PBE0 predicts that Sb substituting for Ti in rutile TiO2 in P42/mnm (1 in 8) has a theoretical highest occupied to lowest unoccupied eigenvalue gap of 0.000 eV. DFT (PBEsol) predicts that the (110) facet of TiNbCN in P4/mmm, #123 (4.3 Å thin film) has an average nearest-neighbor distance of 2.075 Å, a slab thickness between the outermost nuclei of 2.289 Å and a shortest nearest-neighbor distance of 2.014 Å. DFT (PBE) predicts that Al3GaO6 in R3, #146 has a density ρ of 4.513 g/cm^3, an average nearest-neighbor distance of 1.887 Å, an a-axis length of 4.872 Å, a c lattice constant of 13.24 Å and an Al–neighbour distance averaged over the 6 closest atoms of 1.936 Å. DFT (r2SCAN) predicts that the (110) facet of Ag2Cu2Al in I4mm, #107 (6.3 Å thin film) has a density of states within about 0.2 eV of the Fermi energy of 0.352 states/eV per atom. DFT (PBE) predicts that a neutral vacancy on the N sublattice (next to 3 Ge and 1 Si) in Ge5SiN8 in R-3m, #166 (28-atom host supercell, chemical potentials taken from the elemental phases) (remark: doubtful: it includes the strain energy of another functional's geometry) has an E_f of 2.1 eV. DFT (PBEsol) gives a neutral vacancy on the C sublattice in Nb2CN in P-3m1, #164 (36-atom supercell at +2% (0001) epitaxial strain) an average nearest-neighbor outward relaxation at the defect site of 0.047 Å and a maximum host-atom displacement of 0.082 Å. EAM (force field) gives Fe3CoPdNi in Amm2, #38 a Hill shear modulus of 44.86 GPa and a VRH-averaged elastic modulus E of 122.0 GPa. PET-OMat-S (machine-learned potential) gives substitutional Cr on the W site in WMoS3Se in P3m1, #156 (1 in every 4 substituted) (remark: doubtful: it includes the strain energy of another functional's geometry) an energy of substitution of 0.6 eV. optB88-vdW predicts that the (010) facet of W4Mo in Fmmm, #69 (8.9 Å thin film) has a work function φ of 4.6 eV. r2SCAN+D3(BJ)-ATM gives substitutional Cl on the S site (site 3 of 4) in VW2NbS8 in Pmm2, #25 (1 in every 16 substituted) (remark: doubtful) a net μ_spin per cell of 3.185 μB and a maximum atom-resolved spin moment of 1.036 μB. rSCAN gives neutral Ge on the As site in a sheet of GeAsSe (calculated in a cell of 24 atoms) a theoretical largest spacing between adjacent energy levels near the Fermi level of 0.976 eV and a theoretical highest occupied to lowest unoccupied eigenvalue gap of 0.730 eV. r2SCAN+rVV10 predicts that a neutral vacancy on the Se sublattice in 2H-WSe2 (24-atom cell, W-rich growth conditions) (remark: doubtful: it includes the strain energy of another functional's geometry) has an E_f of 2.3 eV. DFT (PBE) gives SnSiO4 in P21 an a-axis length of 5.290 Å, a unit-cell edge length b of 4.914 Å and a c lattice constant of 7.734 Å. PBE0@PBE predicts that Sn2PtS2Se4 in Cm has a theoretical energy band gap of 1.3 eV. PBE+D3(BJ)+U predicts that MgCd2Zn3S3Se3 in P31m, #157 has a hole effective mass (harmonic mean over directions) of 0.400 mₑ and a MgZnSSe–CdZnSSe mixing energy (P3m1 endmembers as reference) of -1.679 meV/atom. PET-OMat-S (machine-learned potential) gives substitutional As on the P site in SrZn2P2 in P-3m1, #164 (1 in every 12 substituted) an energy of substitution of 0.1 eV. DFT (PBEsol) gives the (11-20) surface of Li2Mg4CoAu in R-3m (9.0 Å film) a surface energy of 1.0 J/m2. DFT (PBEsol) predicts that substitutional Mg on the Al site in Ga2AlN3 in I-4m2, #119 (1 in every 5 substituted) has an a-axis length of 3.175 Å, a c lattice constant of 13.36 Å, a mean dopant–neighbour distance over the 4 closest atoms of 2.050 Å and a relative variation of the volume per atom of 1.439 %. hybrid DFT (HSE06) predicts that the (001) facet of HfVSe4 in P2_1/c, #14 (11.9 Å thin film) (remark: doubtful: this k-mesh is coarse for a metal) has a work function φ of 5.5 eV. DFT (PBE) predicts that Si6Sn5Ge in Cm, #8 has an average volume per atom of 27 Å³ per atom. DFT (PBEsol) predicts that the (010) facet of La2OS2 in Pnma, #62 (6.1 Å thin film) has a surface energy of 0.9 J/m2. DFT (PBEsol) gives a neutral vacancy on the Ge sublattice in GeSi9 in I-4, #82 (calculated in a cell of 40 atoms) an average nearest-neighbor outward relaxation at the defect site of -0.366 Å and a maximum host-atom displacement of 0.393 Å. DFT (LDA) predicts that AlBN2 in Pmc2_1, #26 (remark: doubtful: it includes the strain energy of another functional's geometry) has an AlN–BN mixing energy (P63mc endmembers as reference) of 243.7 meV/atom. DFT (PBEsol) gives the (110) facet of zinc-blende BAs (16.9 Å thin film) an average nearest-neighbor distance of 2.049 Å, a slab thickness between the outermost nuclei of 15.54 Å and a shortest nearest-neighbor distance of 1.999 Å. Measurements on CdSe (phase not stated) find an ionisation energy of 6.62 eV (single crystal, (110) face, 1x1 surface). PBE+D3(BJ) gives the (110) facet of cubic CdSe in F-43m, #216 (8.6 Å thin film) an E_vac − E_VBM of 5.7 eV. DFT (r2SCAN) gives neutral Hf on the vanadium site in HfVO4 in Pmn2_1, #31 (calculated in a cell of 24 atoms) a net μ_spin per cell of 2.999 μB and a maximum atom-resolved spin moment of 1.027 μB. DFT (r2SCAN) gives substitutional F on the O site in Sr2MgReO6 in Fm-3m, #225 (1 in every 24 substituted) a density of states within about 0.4 eV of the Fermi energy of 0.284 states/eV per atom, a spin polarization near E_F of 95.29 %, a net μ_spin per cell of 5 μB and a maximum atom-resolved spin moment of 0.663 μB. DFT (PBE) predicts that the (11-20) facet of BiSb in R3m, #160 (9.0 Å thin film) has an average nearest-neighbor distance of 3.012 Å, a slab thickness between the outermost nuclei of 7.134 Å and a shortest nearest-neighbor distance of 3.004 Å. vdW-DF-cx gives the (110) facet of PtNiZn2 in Pmmm, #47 (4.3 Å thin film) a theoretical energy band gap of 0.0 eV. DFT (PBEsol) gives YInO3 in R32, #155 an a-axis length of 5.610 Å, a c lattice constant of 14.98 Å, a density ρ of 6.143 g/cm^3, an average nearest-neighbor distance of 2.177 Å and an In–neighbour distance averaged over the 6 closest atoms of 2.215 Å. DFT (PBE) predicts that neutral Ca on the Ag site in CaAg2P2 in I4/mmm, #139 (25-atom host supercell, chemical potentials taken from the elemental phases) has an E_f of -0.8 eV. DFT (r2SCAN) gives substitutional Fe on the Al site (site 3 of 4) in TiTaAl4 in Amm2, #38 (1 in every 24 substituted) (remark: doubtful: it includes the strain energy of another functional's geometry) an energy of substitution of 0.2 eV.